Simulation summary

Compound; Case; Functional; Remark; Result
hydrogen segregated at the Rh(111)∥TiN(001) coincidence interface; one solute atom per 1.00 nm², matched at 16:11 surface cells, rotated by 4.3°, TiN strained by 2.4% and -0.8%; RPBE; "not checked against measurements; an idealized interface, with no sites tried inside the TiN"; min E_seg vs. interstitial solute in bulk Rh (E_seg < 0: segregation favored) -0.23 eV
N at the coincidence interface of Rh(111) with Si-terminated 3C-SiC(111); most stable interstitial site, one solute atom per 0.75 nm², matched at 4:3 surface cells, rotated by 30°, SiC strained by 0.7% and 0.7%; r2SCAN; "not checked against measurements; an idealized interface, with no sites tried inside the SiC"; energy of the segregated solute minus that of the solute on an interstitial site in bulk Rh -1.06 eV
nitrogen at the Σ9 (221)[1-10] symmetric tilt grain boundary in fcc rhodium; one solute atom per 0.87 nm²; RPBE; the same calculation in r2SCAN missed its lab check; min E_seg vs. interstitial solute in bulk Rh (E_seg < 0: segregation favored) -0.95 eV
interfacial H in coherently matched Rh(111)/Ru(0001); most stable interstitial site, one solute atom per 0.75 nm², matched at 1:1 surface cells, rotated by 0°, Ru strained by -0.6% and -0.6%; r2SCAN; "not checked against measurements; an idealized interface, with no sites tried inside the Ru"; energy of the segregated solute minus that of the solute on an interstitial site in bulk Rh -0.05 eV
hydrogen at the coincidence-lattice interface of rhodium (111) with the nitrogen-terminated (0001) face of WC-type TaN; one solute atom per 1.00 nm², matched at 16:13 surface cells, rotated by 13.9°, TaN strained by 1.5% and 1.5%; r2SCAN; "not checked against measurements; an idealized interface, with no sites tried inside the TaN"; min E_seg vs. interstitial solute in bulk Rh (E_seg < 0: segregation favored) -0.19 eV
O segregant at the coincidence interface between Rh(111) and β-Si3N4(0001); one solute atom per 1.56 nm², matched at 25:3 surface cells, rotated by 30°, Si3N4 strained by 2% and 2%; PBEsol; "not checked against measurements; an idealized interface, with no sites tried inside the Si3N4"; min E_seg vs. interstitial solute in bulk Rh (E_seg < 0: segregation favored) -2.51 eV
H at the Rh(111)/bcc Ta(110) coincidence interface; one solute atom per 0.75 nm², matched at 6:5 surface cells, rotated by 19.5°, Ta strained by -0.4% and -2.4%; RPBE; "not checked against measurements; an idealized interface, with no sites tried inside the Ta"; min E_seg vs. interstitial solute in bulk Rh (E_seg < 0: segregation favored) -0.11 eV